Relaxed structures from a DFT study of Sc on Hf's site next to Ta on Hf's site in HfO2 (P21/c)

They can include metastable forms and reference structures, such as a clean host or a free molecule. Learned potentials proposed many of the starting structures, and made any amorphous part.

A periodic cell (Hf46O96ScTa, charge +1, net moment 1 μB), relaxed in HSE06:
144
Lattice="-4.2463 10.3485 -5.2284 4.2463 10.3485 5.2284 11.134 -5.1742 -5.2284" pbc="T T T"
Hf 7.785 7.547 -8.931
O 6.21 6.428 -7.952
O 6.696 3.91 -7.727
O 6.692 9.084 -7.727
O 8.541 6.844 -7.059
O 8.609 1.721 -7.031
O 3.407 6.9 -7.044
Hf 5.113 2.8 -6.752
Hf -0.023 7.975 -6.747
Hf 5.118 7.989 -6.748
Hf 7.343 0.206 -6.305
Hf 2.237 5.418 -6.31
Hf 7.319 5.389 -6.329
Hf 2.209 10.559 -6.304
Hf 7.356 10.552 -6.318
O 9.069 4.213 -6.059
O 9.048 -0.884 -6.019
O 3.939 4.302 -6.027
O -1.21 9.447 -5.988
O 9.063 9.447 -6.024
O 3.926 9.481 -6.007
O 10.848 1.382 -5.413
O 5.775 6.502 -5.352
O 10.905 -3.843 -5.342
O 5.772 1.33 -5.345
O 0.641 6.507 -5.336
O 10.851 6.491 -5.316
O 0.644 11.687 -5.346
O 5.782 11.672 -5.346
O 10.9 11.673 -5.348
O 6.251 3.841 -5.115
O 1.116 9.034 -5.08
O 6.247 9.014 -5.113
O 8.085 6.026 -4.455
O 8.086 0.885 -4.434
O 2.963 6.063 -4.429
O -2.165 11.218 -4.428
O 2.955 11.241 -4.37
O 8.104 11.221 -4.436
Hf 9.787 -0.224 -4.14
Hf 4.678 4.96 -4.139
Hf 9.806 4.971 -4.125
Hf 4.68 10.132 -4.132
Hf 9.811 10.117 -4.145
Hf -0.449 10.15 -4.117
Hf 9.802 15.308 -4.143
Hf 6.901 2.375 -3.694
Hf 12.02 2.374 -3.694
Hf 1.768 7.545 -3.693
Hf 6.909 7.538 -3.707
Hf 12.024 7.529 -3.709
Hf 6.921 12.714 -3.718
Hf 12.023 12.717 -3.713
Hf 1.744 12.758 -3.744
O 8.612 -1.695 -3.399
O 3.486 3.47 -3.413
O 8.612 3.468 -3.405
O 3.474 8.646 -3.408
O 8.619 8.633 -3.413
O -1.633 13.807 -3.41
O 3.49 13.829 -3.384
O 8.631 13.804 -3.416
O -1.633 8.623 -3.349
O 5.331 1.257 -2.725
O 10.459 1.251 -2.747
O 5.333 6.434 -2.736
O 10.453 6.42 -2.714
O 0.152 6.451 -2.716
O 0.241 11.614 -2.738
O 5.326 11.621 -2.725
O 10.508 11.603 -2.721
O 5.332 16.784 -2.725
O 5.802 -1.254 -2.48
O 0.676 3.928 -2.513
O 5.802 3.92 -2.5
O 10.937 3.919 -2.503
O 5.804 9.097 -2.507
O 10.926 9.09 -2.493
O 0.698 14.243 -2.498
O 5.844 14.285 -2.504
O 0.581 9.019 -2.45
O 2.524 1.697 -1.822
O 7.642 1.706 -1.799
O 12.775 1.704 -1.823
O 2.505 6.881 -1.821
O 7.655 6.873 -1.834
O 12.774 6.875 -1.819
O 2.587 12.02 -1.809
O 7.651 12.051 -1.827
O 2.527 17.202 -1.827
Hf -0.898 2.797 -1.534
Hf 4.226 2.807 -1.539
Hf 9.358 2.801 -1.525
Ta -0.91 7.995 -1.521
Hf 4.221 7.991 -1.527
Hf 9.363 7.976 -1.526
Hf -0.878 13.11 -1.521
Hf 4.352 13.205 -1.521
Hf 1.334 0.208 -1.089
Hf 1.32 5.39 -1.101
Hf 6.457 5.402 -1.094
Hf 11.59 5.389 -1.079
Hf 6.469 10.555 -1.082
Hf 1.327 15.727 -1.093
Sc 1.278 10.469 -1.015
O 3.034 4.3 -0.803
O 8.166 4.289 -0.79
O 13.306 4.293 -0.792
O 3.055 9.485 -0.809
O 8.177 9.461 -0.788
O 3.022 14.562 -0.783
O 4.877 6.51 -0.117
O 10.019 6.512 -0.108
O 4.911 11.702 -0.117
O 10.488 3.842 0.113
O 0.23 3.857 0.111
O 5.348 3.854 0.106
O 0.17 8.966 0.093
O 5.37 9.025 0.113
O 10.503 9.029 0.12
O 0.246 14.182 0.112
O 5.382 14.212 0.108
O 0.244 19.357 0.12
O 2.035 6.042 0.789
O 7.207 6.068 0.781
O 12.336 6.056 0.803
O 7.216 11.231 0.794
O 2.083 11.255 0.778
O 2.086 16.406 0.782
Hf 3.767 4.965 1.081
Hf 8.912 4.967 1.079
Hf 3.772 10.145 1.062
Hf 8.92 10.134 1.095
Hf 3.782 15.3 1.091
Hf 11.145 7.548 1.53
Hf 6.013 7.55 1.525
Hf 6.024 12.714 1.529
O 2.593 8.648 1.811
O 7.727 8.649 1.835
O 2.595 13.827 1.832
O 4.441 6.418 2.496
O 4.45 11.608 2.495
O 4.917 9.086 2.73
Hf 3.352 7.977 3.697

A periodic cell (Hf46O96ScTa), relaxed in HSE06:
144
Lattice="-4.2463 10.3485 -5.2284 4.2463 10.3485 5.2284 11.134 -5.1742 -5.2284" pbc="T T T"
Hf 7.774 7.532 -8.91
O 6.174 6.459 -7.983
O 6.676 3.91 -7.747
O 6.683 9.106 -7.725
O 8.523 1.72 -7.038
O 3.403 6.886 -7.044
O 8.516 6.894 -7.048
Hf 5.131 2.823 -6.757
Hf -0.014 7.977 -6.753
Hf 5.141 7.949 -6.749
Hf 7.338 0.212 -6.317
Hf 2.217 5.394 -6.315
Sc 7.354 5.378 -6.316
Hf 2.23 10.566 -6.316
Hf 7.34 10.563 -6.312
O 9.051 -0.879 -6.022
O 3.926 4.3 -6.027
O -1.203 9.461 -6.016
O 3.936 9.465 -6.022
O 9.058 9.484 -6.029
O 9.109 4.317 -5.95
O 10.895 -3.847 -5.355
O 5.769 1.322 -5.344
O 10.909 1.349 -5.342
O 0.641 6.506 -5.344
O 5.804 6.511 -5.307
O 10.864 6.466 -5.331
O 0.649 11.68 -5.348
O 5.768 11.685 -5.344
O 10.891 11.68 -5.341
O 6.232 3.821 -5.105
O 1.119 9.022 -5.104
O 6.255 9.024 -5.111
O 8.098 0.907 -4.443
O 8.19 6.033 -4.372
O 2.965 6.062 -4.437
O -2.163 11.233 -4.442
O 2.97 11.239 -4.442
O 8.086 11.227 -4.429
Ta 9.761 4.94 -4.154
Hf 4.693 4.966 -4.156
Hf 9.798 -0.217 -4.136
Hf -0.456 10.135 -4.139
Hf 4.675 10.127 -4.144
Hf 9.801 10.131 -4.144
Hf 9.809 15.316 -4.125
Hf 6.875 2.369 -3.722
Hf 12.035 2.368 -3.695
Hf 1.776 7.542 -3.699
Hf 6.903 7.537 -3.706
Hf 12.02 7.54 -3.711
Hf 1.772 12.725 -3.703
Hf 6.908 12.721 -3.692
Hf 12.016 12.736 -3.694
O 8.607 -1.691 -3.403
O 3.491 3.474 -3.409
O 8.638 3.527 -3.442
O 3.483 8.649 -3.4
O 8.615 8.635 -3.417
O -1.647 8.657 -3.387
O -1.643 13.819 -3.41
O 3.487 13.82 -3.41
O 8.603 13.827 -3.406
O 10.426 6.372 -2.791
O 5.337 1.261 -2.739
O 10.45 1.271 -2.731
O 0.2 6.43 -2.728
O 5.331 6.427 -2.72
O 0.205 11.604 -2.728
O 5.331 11.6 -2.728
O 10.461 11.592 -2.726
O 5.332 16.782 -2.737
O 5.799 -1.251 -2.493
O 0.671 3.915 -2.496
O 5.816 3.917 -2.5
O 10.89 3.942 -2.532
O 0.675 9.087 -2.475
O 5.814 9.081 -2.506
O 10.926 9.071 -2.497
O 0.677 14.266 -2.502
O 5.802 14.268 -2.501
O 2.527 1.703 -1.828
O 7.658 1.722 -1.842
O 12.76 1.724 -1.814
O 2.522 6.875 -1.818
O 7.641 6.882 -1.818
O 12.745 6.887 -1.825
O 2.522 12.05 -1.824
O 7.653 12.056 -1.818
O 2.519 17.223 -1.822
Hf -0.899 2.801 -1.527
Hf 4.233 2.807 -1.531
Hf 9.367 2.797 -1.513
Hf -0.899 7.975 -1.522
Hf 4.235 7.973 -1.527
Hf 9.346 7.979 -1.529
Hf -0.926 13.135 -1.535
Hf 4.234 13.154 -1.528
Hf 1.334 0.219 -1.09
Hf 1.333 5.385 -1.084
Hf 6.457 5.389 -1.084
Hf 11.591 5.385 -1.084
Hf 1.335 10.57 -1.087
Hf 6.463 10.568 -1.093
Hf 1.327 15.735 -1.085
O 3.046 4.292 -0.791
O 8.175 4.29 -0.801
O 13.293 4.294 -0.793
O 3.033 9.456 -0.787
O 8.174 9.461 -0.795
O 3.041 14.638 -0.792
O 4.889 6.506 -0.109
O 10.017 6.506 -0.137
O 4.891 11.679 -0.12
O 0.228 3.846 0.118
O 5.365 3.846 0.113
O 10.493 3.84 0.106
O 5.361 9.019 0.111
O 10.49 9.021 0.119
O 0.231 14.175 0.113
O 5.361 14.194 0.115
O 0.237 19.369 0.106
O 0.204 9.056 0.173
O 2.08 6.056 0.8
O 7.21 6.056 0.793
O 12.325 6.055 0.792
O 2.085 11.242 0.783
O 7.207 11.228 0.79
O 2.074 16.407 0.799
Hf 3.794 4.955 1.094
Hf 8.92 4.961 1.084
Hf 3.795 10.136 1.084
Hf 8.918 10.13 1.089
Hf 3.784 15.308 1.087
Hf 6.018 7.545 1.529
Hf 11.156 7.551 1.53
Hf 6.026 12.725 1.524
O 7.73 8.643 1.822
O 2.599 8.654 1.826
O 2.597 13.814 1.82
O 4.443 6.434 2.503
O 4.447 11.608 2.494
O 4.923 9.094 2.725
Hf 3.354 7.983 3.706

A periodic cell (Hf46O96ScTa, charge -1, net moment 1 μB), relaxed in HSE06:
144
Lattice="-4.2463 10.3485 -5.2284 4.2463 10.3485 5.2284 11.134 -5.1742 -5.2284" pbc="T T T"
Hf 7.783 7.542 -8.931
O 6.229 6.422 -7.935
O 6.725 3.928 -7.726
O 6.689 9.085 -7.725
O 8.53 1.69 -7.053
O 8.526 6.851 -7.06
O 3.398 6.877 -7.046
Hf 5.137 2.832 -6.75
Hf -0.011 7.977 -6.759
Hf 5.119 7.968 -6.751
Hf 7.339 0.217 -6.318
Hf 2.21 5.389 -6.306
Ta 7.345 5.413 -6.279
Hf 2.215 10.566 -6.32
Hf 7.341 10.568 -6.32
O 9.011 4.286 -6.06
O 9.05 -0.889 -6.021
O 3.913 4.286 -6.01
O -1.197 9.47 -6.031
O 3.929 9.466 -6.026
O 9.048 9.459 -6.022
O 10.914 6.531 -5.352
O 10.897 -3.843 -5.337
O 5.776 1.34 -5.349
O 10.882 1.329 -5.34
O 0.637 6.507 -5.343
O 5.716 6.503 -5.325
O 0.645 11.679 -5.345
O 5.775 11.681 -5.344
O 10.894 11.682 -5.344
O 6.256 3.856 -5.111
O 1.118 9.016 -5.118
O 6.243 9.017 -5.116
O 8.005 6.025 -4.475
O 8.082 0.864 -4.43
O 2.947 6.049 -4.424
O -2.162 11.228 -4.442
O 2.959 11.228 -4.433
O 8.089 11.231 -4.432
Sc 9.773 4.963 -4.172
Hf 9.802 -0.218 -4.141
Hf 4.677 4.963 -4.143
Hf -0.452 10.13 -4.142
Hf 4.674 10.137 -4.145
Hf 9.801 10.133 -4.139
Hf 9.807 15.311 -4.136
Hf 6.929 2.386 -3.697
Hf 12.001 2.401 -3.706
Hf 1.766 7.547 -3.695
Hf 6.891 7.542 -3.709
Hf 12.006 7.524 -3.702
Hf 1.771 12.717 -3.697
Hf 6.906 12.724 -3.697
Hf 12.03 12.725 -3.696
O 8.621 -1.718 -3.408
O 3.484 3.466 -3.405
O 8.62 3.451 -3.4
O -1.627 8.63 -3.423
O 3.488 8.641 -3.412
O 8.618 8.625 -3.424
O -1.643 13.809 -3.409
O 3.482 13.817 -3.405
O 8.622 13.828 -3.4
O 10.456 1.245 -2.729
O 5.33 1.256 -2.729
O 0.204 6.426 -2.727
O 5.321 6.434 -2.72
O 10.464 6.439 -2.711
O 0.2 11.604 -2.735
O 5.335 11.61 -2.731
O 10.453 11.613 -2.732
O 5.328 16.779 -2.727
O 5.808 -1.257 -2.502
O 0.676 3.914 -2.496
O 5.801 3.92 -2.496
O 10.967 3.887 -2.469
O 0.679 9.096 -2.509
O 5.803 9.1 -2.5
O 10.927 9.099 -2.501
O 0.672 14.262 -2.494
O 5.801 14.267 -2.492
O 2.52 1.706 -1.818
O 7.648 1.702 -1.812
O 12.78 1.698 -1.821
O 2.518 6.887 -1.814
O 7.645 6.876 -1.828
O 12.786 6.866 -1.823
O 2.518 12.052 -1.819
O 7.658 12.065 -1.817
O 2.52 17.23 -1.82
Hf -0.901 2.801 -1.532
Hf 4.233 2.803 -1.529
Hf 9.365 2.82 -1.547
Hf -0.912 8.008 -1.509
Hf 4.232 7.982 -1.527
Hf 9.37 7.956 -1.54
Hf -0.894 13.142 -1.52
Hf 4.226 13.147 -1.524
Hf 1.333 0.213 -1.088
Hf 1.324 5.399 -1.083
Hf 6.459 5.391 -1.086
Hf 11.579 5.38 -1.104
Hf 1.311 10.556 -1.072
Hf 6.475 10.569 -1.091
Hf 1.329 15.737 -1.084
O 3.042 4.297 -0.796
O 8.169 4.294 -0.786
O 13.308 4.293 -0.79
O 3.051 9.474 -0.797
O 8.182 9.469 -0.805
O 3.044 14.643 -0.795
O 4.887 6.507 -0.112
O 10.014 6.499 -0.108
O 4.896 11.679 -0.117
O 0.236 3.843 0.116
O 5.358 3.845 0.119
O 10.489 3.849 0.129
O 0.248 9.012 0.092
O 5.37 9.018 0.113
O 10.493 9.01 0.113
O 0.236 14.203 0.12
O 5.356 14.191 0.121
O 0.242 19.368 0.114
O 2.071 6.06 0.796
O 7.206 6.058 0.794
O 12.339 6.055 0.794
O 2.088 11.229 0.797
O 7.211 11.228 0.795
O 2.078 16.402 0.791
Hf 3.779 4.962 1.087
Hf 8.92 4.957 1.09
Hf 3.792 10.132 1.083
Hf 8.929 10.136 1.08
Hf 3.785 15.305 1.095
Hf 6.02 7.548 1.527
Hf 11.152 7.539 1.525
Hf 6.022 12.721 1.529
O 2.611 8.639 1.815
O 7.737 8.643 1.814
O 2.599 13.815 1.821
O 4.451 6.427 2.498
O 4.453 11.601 2.499
O 4.927 9.089 2.728
Hf 3.346 7.976 3.699

A periodic cell (Hf46O96ScTa, charge +1, net moment 1 μB), relaxed in DD-r2SCAN (22% exact exchange):
144
Lattice="-4.2408 10.328 -5.2028 4.2408 10.328 5.2028 11.0645 -5.164 -5.2028" pbc="T T T"
Hf 7.718 7.535 -8.888
O 6.148 6.414 -7.908
O 6.645 3.904 -7.693
O 6.642 9.068 -7.694
O 8.53 1.735 -6.98
O 8.464 6.849 -7.008
O 3.353 6.909 -6.99
Hf 5.067 2.791 -6.718
Hf -0.043 7.955 -6.714
Hf 5.074 7.97 -6.715
Hf 7.285 0.202 -6.274
Hf 2.205 5.406 -6.279
Hf 7.262 5.375 -6.297
Hf 2.177 10.535 -6.274
Hf 7.297 10.527 -6.287
O 9 -0.86 -6.007
O 9.015 4.222 -6.043
O 3.915 4.316 -6.016
O -1.211 9.447 -5.976
O 9.014 9.449 -6.012
O 3.901 9.482 -5.996
O 10.771 1.379 -5.377
O 10.827 -3.835 -5.309
O 5.72 1.33 -5.314
O 0.612 6.495 -5.303
O 5.722 6.491 -5.32
O 10.774 6.481 -5.287
O 0.616 11.665 -5.316
O 5.729 11.651 -5.314
O 10.823 11.651 -5.316
O 6.209 3.832 -5.094
O 1.1 9.013 -5.06
O 6.206 8.994 -5.094
O 8.018 0.864 -4.394
O 2.918 6.031 -4.387
O 8.017 5.998 -4.416
O -2.184 11.176 -4.388
O 8.034 11.178 -4.396
O 2.911 11.199 -4.333
Hf 9.728 -0.219 -4.12
Hf 4.643 4.954 -4.117
Hf 9.744 4.963 -4.104
Hf -0.46 10.132 -4.096
Hf 4.643 10.116 -4.112
Hf 9.75 10.101 -4.124
Hf 9.741 15.281 -4.121
Hf 6.852 2.373 -3.676
Hf 11.947 2.371 -3.675
Hf 1.744 7.534 -3.674
Hf 6.86 7.528 -3.688
Hf 11.95 7.517 -3.687
Hf 1.723 12.734 -3.731
Hf 6.873 12.691 -3.7
Hf 11.949 12.695 -3.695
O 8.573 -1.712 -3.401
O 3.472 3.443 -3.414
O 8.571 3.442 -3.404
O 3.46 8.608 -3.411
O 8.579 8.596 -3.413
O -1.622 13.759 -3.412
O 3.475 13.783 -3.382
O 8.592 13.754 -3.418
O -1.626 8.589 -3.347
O 10.391 1.246 -2.726
O 5.288 1.252 -2.707
O 0.133 6.437 -2.695
O 5.289 6.421 -2.716
O 10.385 6.405 -2.695
O 0.228 11.587 -2.719
O 5.281 11.597 -2.706
O 10.438 11.579 -2.702
O 5.289 16.748 -2.705
O 5.77 -1.25 -2.474
O 0.67 3.923 -2.505
O 5.77 3.915 -2.493
O 10.881 3.913 -2.496
O 5.773 9.081 -2.499
O 10.87 9.075 -2.485
O 0.694 14.214 -2.489
O 5.815 14.261 -2.497
O 0.575 9.002 -2.443
O 2.489 1.714 -1.795
O 7.583 1.722 -1.774
O 12.689 1.722 -1.794
O 2.469 6.891 -1.791
O 7.595 6.88 -1.807
O 12.687 6.886 -1.785
O 2.551 12.022 -1.774
O 7.589 12.05 -1.798
O 2.495 17.185 -1.801
Hf -0.899 2.788 -1.524
Hf 4.2 2.798 -1.531
Hf 9.307 2.792 -1.517
Ta -0.911 7.974 -1.513
Hf 4.195 7.974 -1.519
Hf 9.312 7.957 -1.517
Hf -0.88 13.082 -1.513
Hf 4.334 13.181 -1.512
Hf 1.32 0.204 -1.083
Hf 1.308 5.375 -1.095
Hf 6.418 5.389 -1.089
Hf 11.526 5.374 -1.073
Hf 6.429 10.531 -1.076
Hf 1.314 15.692 -1.087
Sc 1.261 10.444 -1.01
O 3.03 4.312 -0.817
O 8.135 4.3 -0.803
O 13.251 4.306 -0.808
O 3.054 9.497 -0.83
O 8.146 9.463 -0.802
O 3.014 14.548 -0.791
O 4.843 6.499 -0.11
O 9.961 6.501 -0.102
O 4.877 11.683 -0.11
O 0.234 3.846 0.106
O 5.327 3.844 0.1
O 10.441 3.832 0.107
O 0.171 8.944 0.088
O 5.347 9.004 0.108
O 10.455 9.008 0.115
O 0.249 14.151 0.108
O 5.363 14.184 0.104
O 0.247 19.317 0.115
O 2.01 6.008 0.805
O 7.157 6.037 0.794
O 12.26 6.022 0.82
O 2.051 11.203 0.805
O 7.165 11.189 0.809
O 2.062 16.356 0.797
Hf 3.752 4.958 1.077
Hf 8.871 4.961 1.074
Hf 3.754 10.129 1.058
Hf 8.879 10.118 1.09
Hf 3.766 15.273 1.088
Hf 5.984 7.538 1.518
Hf 11.091 7.537 1.523
Hf 5.995 12.692 1.523
O 2.601 8.605 1.781
O 7.706 8.612 1.809
O 2.6 13.779 1.808
O 4.418 6.401 2.491
O 4.426 11.583 2.489
O 4.905 9.069 2.712
Hf 3.346 7.957 3.68

A periodic cell (Hf46O96ScTa), relaxed in DD-r2SCAN (22% exact exchange):
144
Lattice="-4.2408 10.328 -5.2028 4.2408 10.328 5.2028 11.0645 -5.164 -5.2028" pbc="T T T"
Hf 7.709 7.52 -8.866
O 6.115 6.443 -7.937
O 6.627 3.903 -7.714
O 6.634 9.09 -7.692
O 8.446 1.737 -6.985
O 3.351 6.893 -6.991
O 8.44 6.902 -6.992
Hf 5.087 2.814 -6.723
Hf 5.096 7.931 -6.715
Hf -0.032 7.957 -6.72
Hf 7.282 0.209 -6.287
Hf 2.186 5.38 -6.284
Sc 7.294 5.363 -6.285
Hf 2.199 10.541 -6.285
Hf 7.284 10.539 -6.282
O 9.004 -0.856 -6.011
O 3.904 4.312 -6.016
O -1.2 9.462 -6.005
O 3.913 9.467 -6.01
O 9.013 9.488 -6.019
O 9.06 4.326 -5.936
O 10.82 -3.838 -5.322
O 5.719 1.322 -5.313
O 10.833 1.347 -5.311
O 0.615 6.495 -5.312
O 5.751 6.501 -5.276
O 10.787 6.454 -5.297
O 0.623 11.659 -5.316
O 5.718 11.664 -5.311
O 10.816 11.659 -5.309
O 6.194 3.813 -5.085
O 1.106 9.002 -5.085
O 6.216 9.004 -5.091
O 8.032 0.885 -4.404
O 2.922 6.028 -4.396
O -2.18 11.19 -4.402
O 2.927 11.196 -4.402
O 8.018 11.182 -4.388
O 8.12 6 -4.331
Hf 9.74 -0.213 -4.116
Ta 9.703 4.934 -4.134
Hf 4.659 4.959 -4.135
Hf -0.464 10.119 -4.119
Hf 4.642 10.111 -4.123
Hf 9.742 10.115 -4.123
Hf 9.75 15.288 -4.104
Hf 6.831 2.368 -3.703
Hf 11.963 2.367 -3.677
Hf 1.754 7.53 -3.68
Hf 6.856 7.527 -3.688
Hf 11.949 7.529 -3.691
Hf 1.751 12.703 -3.684
Hf 6.862 12.699 -3.674
Hf 11.945 12.714 -3.676
O 8.569 -1.708 -3.405
O 3.478 3.446 -3.411
O 8.599 3.499 -3.441
O -1.635 8.62 -3.388
O 3.471 8.611 -3.402
O 8.578 8.596 -3.42
O -1.629 13.77 -3.411
O 3.475 13.772 -3.411
O 8.566 13.777 -3.41
O 10.359 6.358 -2.769
O 5.296 1.257 -2.719
O 10.385 1.266 -2.712
O 0.185 6.415 -2.709
O 5.29 6.412 -2.701
O 0.189 11.579 -2.708
O 5.29 11.575 -2.709
O 10.395 11.567 -2.708
O 5.291 16.746 -2.717
O 5.77 -1.247 -2.486
O 0.667 3.909 -2.489
O 5.786 3.912 -2.493
O 10.836 3.937 -2.525
O 0.671 9.071 -2.469
O 5.785 9.065 -2.499
O 10.871 9.056 -2.49
O 0.672 14.24 -2.494
O 5.773 14.241 -2.494
O 2.494 1.72 -1.8
O 7.602 1.737 -1.815
O 12.676 1.743 -1.785
O 2.489 6.882 -1.79
O 7.584 6.89 -1.79
O 12.662 6.894 -1.796
O 2.489 12.047 -1.795
O 7.596 12.052 -1.791
O 2.487 17.21 -1.794
Hf -0.897 2.792 -1.518
Hf 4.209 2.798 -1.523
Hf 9.318 2.789 -1.505
Hf -0.898 7.957 -1.514
Hf 4.211 7.954 -1.519
Hf 9.299 7.959 -1.521
Hf -0.925 13.105 -1.526
Hf 4.21 13.124 -1.52
Hf 1.322 0.215 -1.084
Hf 1.321 5.37 -1.079
Hf 6.421 5.375 -1.079
Hf 11.529 5.371 -1.078
Hf 1.323 10.545 -1.081
Hf 6.427 10.543 -1.087
Hf 1.316 15.701 -1.08
O 3.043 4.304 -0.805
O 8.146 4.302 -0.815
O 13.242 4.308 -0.809
O 3.031 9.459 -0.801
O 8.146 9.463 -0.81
O 3.038 14.63 -0.807
O 4.858 6.494 -0.103
O 9.961 6.495 -0.13
O 4.86 11.658 -0.113
O 0.235 3.835 0.113
O 5.345 3.836 0.108
O 10.449 3.831 0.101
O 5.342 8.999 0.105
O 10.446 9.001 0.113
O 0.237 14.144 0.108
O 5.342 14.164 0.109
O 0.243 19.328 0.1
O 0.211 9.034 0.165
O 2.057 6.022 0.816
O 7.162 6.023 0.809
O 12.252 6.022 0.807
O 2.061 11.198 0.799
O 7.159 11.185 0.805
O 2.052 16.353 0.814
Hf 3.779 4.948 1.089
Hf 8.882 4.955 1.079
Hf 3.782 10.119 1.079
Hf 8.879 10.114 1.084
Hf 3.77 15.281 1.083
Hf 5.991 7.533 1.521
Hf 11.103 7.539 1.522
Hf 5.999 12.703 1.517
O 2.607 8.615 1.798
O 7.712 8.605 1.794
O 2.604 13.766 1.793
O 4.422 6.419 2.496
O 4.426 11.583 2.488
O 4.914 9.078 2.706
Hf 3.35 7.963 3.688

A periodic cell (Hf46O96ScTa, charge -1, net moment 1 μB), relaxed in DD-r2SCAN (22% exact exchange):
144
Lattice="-4.2408 10.328 -5.2028 4.2408 10.328 5.2028 11.0645 -5.164 -5.2028" pbc="T T T"
Hf 7.717 7.53 -8.887
O 6.168 6.409 -7.892
O 6.673 3.922 -7.692
O 6.64 9.07 -7.692
O 8.455 1.706 -7.001
O 3.346 6.883 -6.993
O 8.453 6.859 -7.011
Hf 5.093 2.821 -6.716
Hf 5.075 7.95 -6.717
Hf -0.029 7.958 -6.725
Hf 7.284 0.213 -6.287
Hf 2.18 5.375 -6.276
Hf 2.185 10.542 -6.289
Hf 7.285 10.544 -6.289
Ta 7.291 5.399 -6.246
O 9.003 -0.867 -6.009
O 3.89 4.297 -5.998
O 8.966 4.292 -6.046
O -1.194 9.471 -6.019
O 3.907 9.468 -6.014
O 9.001 9.46 -6.009
O 10.822 -3.833 -5.306
O 5.725 1.337 -5.317
O 10.808 1.328 -5.309
O 0.612 6.496 -5.311
O 5.668 6.496 -5.293
O 10.839 6.519 -5.32
O 0.62 11.658 -5.313
O 5.724 11.66 -5.312
O 10.819 11.66 -5.312
O 6.214 3.844 -5.088
O 1.105 8.996 -5.098
O 6.205 8.998 -5.095
O 8.015 0.842 -4.389
O 2.906 6.017 -4.384
O 7.941 5.996 -4.435
O -2.179 11.185 -4.403
O 2.918 11.185 -4.392
O 8.022 11.189 -4.392
Hf 9.743 -0.214 -4.119
Hf 4.643 4.956 -4.121
Sc 9.718 4.956 -4.149
Hf -0.46 10.113 -4.121
Hf 4.641 10.12 -4.124
Hf 9.742 10.116 -4.118
Hf 9.749 15.284 -4.114
Hf 6.883 2.384 -3.678
Hf 11.932 2.399 -3.688
Hf 1.745 7.535 -3.678
Hf 6.846 7.53 -3.69
Hf 11.936 7.513 -3.684
Hf 1.75 12.695 -3.678
Hf 6.86 12.702 -3.679
Hf 11.96 12.703 -3.678
O 8.583 -1.735 -3.41
O 3.472 3.439 -3.406
O 8.581 3.424 -3.4
O -1.615 8.593 -3.424
O 3.475 8.603 -3.413
O 8.579 8.589 -3.423
O -1.63 13.763 -3.41
O 3.47 13.769 -3.405
O 8.584 13.779 -3.401
O 10.391 1.241 -2.71
O 5.289 1.251 -2.71
O 0.189 6.411 -2.708
O 5.282 6.418 -2.701
O 10.4 6.425 -2.692
O 0.186 11.578 -2.716
O 5.295 11.584 -2.712
O 10.388 11.588 -2.713
O 5.287 16.743 -2.708
O 5.779 -1.253 -2.495
O 0.672 3.909 -2.488
O 5.772 3.914 -2.487
O 10.912 3.883 -2.463
O 0.675 9.08 -2.501
O 5.773 9.083 -2.493
O 10.874 9.083 -2.493
O 0.668 14.236 -2.487
O 5.772 14.24 -2.484
O 2.488 1.723 -1.791
O 7.59 1.72 -1.784
O 12.699 1.715 -1.794
O 2.486 6.893 -1.788
O 7.588 6.882 -1.8
O 12.704 6.873 -1.795
O 2.486 12.048 -1.792
O 7.602 12.059 -1.791
O 2.489 17.216 -1.792
Hf -0.898 2.792 -1.523
Hf 4.21 2.794 -1.52
Hf 9.316 2.811 -1.538
Hf 9.321 7.937 -1.53
Hf -0.908 7.987 -1.501
Hf 4.208 7.963 -1.519
Hf -0.892 13.113 -1.512
Hf 4.203 13.117 -1.516
Hf 1.322 0.209 -1.083
Hf 1.314 5.384 -1.078
Hf 6.423 5.376 -1.08
Hf 11.518 5.367 -1.098
Hf 1.3 10.532 -1.066
Hf 6.438 10.544 -1.085
Hf 1.318 15.702 -1.079
O 3.04 4.308 -0.809
O 8.14 4.305 -0.798
O 13.254 4.304 -0.803
O 3.048 9.475 -0.81
O 8.153 9.47 -0.817
O 3.042 14.634 -0.809
O 4.857 6.497 -0.106
O 9.958 6.488 -0.101
O 4.865 11.658 -0.11
O 0.242 3.834 0.11
O 5.339 3.835 0.114
O 10.445 3.839 0.123
O 0.257 8.991 0.087
O 5.351 8.998 0.108
O 10.449 8.99 0.108
O 0.241 14.173 0.115
O 5.337 14.161 0.116
O 0.247 19.327 0.109
O 2.05 6.028 0.81
O 7.159 6.025 0.81
O 12.267 6.022 0.81
O 2.067 11.187 0.811
O 7.164 11.186 0.81
O 2.056 16.35 0.806
Hf 8.881 4.95 1.086
Hf 3.766 4.955 1.083
Hf 3.779 10.115 1.078
Hf 8.891 10.119 1.076
Hf 3.772 15.278 1.09
Hf 5.994 7.536 1.52
Hf 11.1 7.527 1.518
Hf 5.995 12.699 1.521
O 2.618 8.601 1.789
O 7.719 8.606 1.789
O 2.606 13.768 1.795
O 4.431 6.412 2.492
O 4.432 11.576 2.493
O 4.917 9.074 2.71
Hf 3.342 7.957 3.682
